Simulation summary

We ran r2SCAN+rVV10 on LaB (space group Cmcm) and found that its calculated energy gap is 0.00 eV.